Compound  Case  Functional  Remark  O 1s XPS binding energy shift (initial-state approximation) referenced to the mean of all O sites in the defect-free film [eV]  Change in the atom's initial-state O 1s binding energy on introducing the defect [eV]
amorphous In-Zn oxide (In:Zn = 2:1)  O atom (bonded to 4 In; 2.66 Å from the defect) at an O vacancy holding two H (charge +2; as one H on metal and a hydroxyl; the missing O was bonded to 4 In; nearest metals In at 1.9 Å, In at 2.0 Å, In at 2.4 Å, In at 2.6 Å and In at 3.3 Å)  r²SCAN  not checked against measurements; a learned potential made the glass; includes a lasting rearrangement of the glass; without the cell's charged background, about 0.2 eV higher per unit of positive charge; with the core hole its sign may differ  0.39  0.14
a-GaZnO (Ga:Zn = 1:1)  O atom (bonded to 1 Ga and 2 Zn; 3.26 Å from the defect) at an O vacancy holding one H (charge -1; as H on metal; the missing O was bonded to 1 Ga and 3 Zn; nearest metals Zn at 1.7 Å, Ga at 1.7 Å, Zn at 1.8 Å, Zn at 2.1 Å and Zn at 3.7 Å)  r²SCAN  not checked against measurements; a learned potential made the glass; it may ionize in a larger cell; metals trap two of the electrons; without the cell's charged background, about 0.2 eV higher per unit of positive charge; with the core hole its sign may differ  -0.73  -0.03
amorphous multicomponent oxide with In, Ga and Zn cations in a mole ratio of 1:1:2  O atom (bonded to 1 Ga and 2 Zn; 3.52 Å from the defect) at an O vacancy (charge 0; the missing O was bonded to 1 In, 1 Ga and 2 Zn; nearest metals Ga at 1.6 Å, In at 1.6 Å, Zn at 2.7 Å, Zn at 2.9 Å and Ga at 3.1 Å)  r²SCAN  not checked against measurements; a learned potential made the glass; with the core hole its sign may differ  -0.08  0.19
a-InGaO (In:Ga = 1:2)  O atom (bonded to 1 In and 3 Ga; 2.80 Å from the defect) at interstitial H (charge -1; as H on metal; nearest metals Ga at 1.7 Å, In at 2.1 Å, Ga at 2.5 Å, Ga at 3.1 Å and Ga at 3.4 Å)  r²SCAN  not checked against measurements; a learned potential made the glass; usually not the lowest form at this charge; without the cell's charged background, about 0.2 eV higher per unit of positive charge; with the core hole its sign may differ  0.65  -0.41
amorphous multicomponent oxide with In, Ga and Zn cations in a mole ratio of 2:1:3  O atom (bonded to 3 In and 1 Zn; 2.91 Å from the defect) at an O vacancy holding one H (charge +1; as H on metal; the missing O was bonded to 2 In and 2 Zn; nearest metals Zn at 1.8 Å, In at 2.0 Å, In at 2.5 Å, Zn at 2.7 Å and In at 3.5 Å)  r²SCAN  not checked against measurements; a learned potential made the glass; without the cell's charged background, about 0.2 eV higher per unit of positive charge; with the core hole its sign may differ  -0.28  0.09
a-InGaZnO4 (cooling rate 3 K/ps)  O atom (bonded to 1 In and 2 Ga; 3.00 Å from the defect) at an O vacancy holding one H (charge -1; as H on metal; the missing O was bonded to 1 In, 1 Ga and 1 Zn; nearest metals Ga at 1.6 Å, In at 1.9 Å, Zn at 1.9 Å, Ga at 3.2 Å and In at 3.5 Å)  r²SCAN  not checked against measurements; a learned potential made the glass; metals trap two of the electrons, and in HSE06 such forms are almost never as stable as charge +1; includes a lasting rearrangement of the glass; without the cell's charged background, about 0.2 eV higher per unit of positive charge; with the core hole its sign may differ  -0.12  0.29
a-GaZnO (Ga:Zn = 2:1)  O atom (bonded to 2 Ga and 1 Zn; 3.05 Å from the defect) at an O vacancy (charge +2; the missing O was bonded to 2 Ga and 1 Zn; nearest metals Zn at 2.6 Å, Zn at 3.0 Å, Ga at 3.1 Å, Ga at 3.2 Å and Ga at 3.6 Å)  r²SCAN  not checked against measurements; a learned potential made the glass; without the cell's charged background, about 0.2 eV higher per unit of positive charge; with the core hole its sign may differ  0.25  -0.16
amorphous multicomponent oxide with In, Ga and Zn cations in a mole ratio of 2:1:2  O atom (bonded to 1 In, 1 Ga and 2 Zn; 3.73 Å from the defect) (the lower in shift of 2 such) at an O vacancy (charge +2; the missing O was bonded to 2 In and 1 Zn; nearest metals In at 1.7 Å, In at 2.4 Å, Zn at 2.8 Å, Ga at 3.1 Å and Zn at 3.5 Å)  r²SCAN  not checked against measurements; a learned potential made the glass; without the cell's charged background, about 0.2 eV higher per unit of positive charge; with the core hole its sign may differ  -0.15  -0.21
a-GaZnO (Ga:Zn = 5:1)  O atom (bonded to 3 Ga; 2.83 Å from the defect) (the higher in shift of 2 such) at an O vacancy holding one H (charge -1; as H on metal; the missing O was bonded to 2 Ga and 1 Zn; nearest metals Ga at 1.6 Å, Ga at 1.6 Å, Zn at 2.3 Å, Ga at 2.9 Å and Ga at 3.1 Å)  r²SCAN  not checked against measurements; a learned potential made the glass; metals trap two of the electrons; without the cell's charged background, about 0.2 eV higher per unit of positive charge; with the core hole its sign may differ  0.46  -0.04
amorphous In-Ga-Zn oxide (In:Ga:Zn = 3:2:1)  O atom (bonded to 1 In and 2 Ga; to 2 In and 2 Ga without the defect; 2.60 Å from the defect) at an O vacancy holding two H (charge 0; as two H on metals; the missing O was bonded to 1 In, 1 Ga and 1 Zn; nearest metals Ga at 1.8 Å, Zn at 1.9 Å, In at 2.2 Å, Ga at 3.2 Å and Ga at 3.5 Å)  r²SCAN  not checked against measurements; a learned potential made the glass; with the core hole its sign may differ  -0.12  -0.11
amorphous Ga-Zn oxide (Ga:Zn = 1:2)  O atom (bonded to 1 Ga and 3 Zn; 3.46 Å from the defect) (the higher in shift of 2 such) at an O vacancy holding two H (charge +2; as one H on metal and a hydroxyl; the missing O was bonded to 2 Ga and 1 Zn; nearest metals Ga at 1.9 Å, Ga at 1.9 Å, Ga at 2.9 Å, Zn at 3.0 Å and Zn at 3.3 Å)  r²SCAN  not checked against measurements; a learned potential made the glass; without the cell's charged background, about 0.2 eV higher per unit of positive charge; with the core hole its sign may differ  0.69  0.03
a-InGaO (In:Ga = 1:5)  O atom (bonded to 1 In and 2 Ga; 2.52 Å from the defect) at an O vacancy holding one H (charge -1; as H on metal; the missing O was bonded to 1 In and 2 Ga; nearest metals Ga at 1.3 Å, Ga at 1.8 Å, In at 2.4 Å, Ga at 3.1 Å and Ga at 3.6 Å)  r²SCAN  not checked against measurements; a learned potential made the glass; the structure isn't a minimum in HSE06; it may ionize in a larger cell; metals trap two of the electrons, and in HSE06 such forms are almost never as stable as charge +1; without the cell's charged background, about 0.2 eV higher per unit of positive charge; with the core hole its sign may differ  -0.99  -0.24
amorphous multicomponent oxide with In, Ga and Zn cations in a mole ratio of 1:4:1  O atom (bonded to 1 In and 2 Ga; 2.74 Å from the defect) at interstitial H (charge -1; as H on metal; nearest metals Ga at 1.7 Å, Ga at 1.8 Å, Ga at 2.7 Å, Ga at 2.9 Å and Zn at 3.2 Å)  r²SCAN  not checked against measurements; a learned potential made the glass; usually not the lowest form at this charge; without the cell's charged background, about 0.2 eV higher per unit of positive charge; with the core hole its sign may differ  -0.02  -0.23
a-InZnO (In:Zn = 1:1)  O atom (bonded to 2 In and 2 Zn; to 2 In and 1 Zn without the defect; 2.71 Å from the defect) at interstitial H (charge -1; as H on metal; nearest metals In at 1.9 Å, Zn at 2.0 Å, In at 2.2 Å, In at 3.0 Å and In at 3.4 Å)  r²SCAN  not checked against measurements; a learned potential made the glass; usually not the lowest form at this charge; includes a lasting rearrangement of the glass; without the cell's charged background, about 0.2 eV higher per unit of positive charge; with the core hole its sign may differ  -0.25  0.10
amorphous In-Ga oxide (In:Ga = 3:1)  O atom (bonded to 4 In; 3.21 Å from the defect) at interstitial H (charge -1; as H on metal; nearest metals In at 1.7 Å, In at 2.1 Å, In at 2.9 Å, Ga at 3.0 Å and In at 3.6 Å)  r²SCAN  not checked against measurements; a learned potential made the glass; usually not the lowest form at this charge; includes a lasting rearrangement of the glass; without the cell's charged background, about 0.2 eV higher per unit of positive charge; with the core hole its sign may differ  -0.14  -0.01
amorphous In-Ga-Zn oxide (In:Ga:Zn = 1:3:6)  O atom (bonded to 1 In and 2 Ga; 3.26 Å from the defect) at an O vacancy with one H 2.9 Å away (charge -1; as H on metal; the missing O was bonded to 1 Ga and 3 Zn; the metals nearest to the vacant site are Zn at 1.7 Å, Ga at 1.7 Å, Zn at 1.7 Å, Zn at 2.6 Å and Zn at 2.9 Å)  r²SCAN  not checked against measurements; a learned potential made the glass; metals trap two of the electrons, and in HSE06 such forms are almost never as stable as charge +1; without the cell's charged background, about 0.2 eV higher per unit of positive charge; with the core hole its sign may differ  -0.32  -0.21